At the r²SCAN level, AlNb₄C₃ MAX phase (+1.5% [11̄00] uniaxial strain, lateral dimensions fixed) shows a density of states N(E) averaged over approximately E_F ± 0.4 eV of 0.280 states/eV per atom.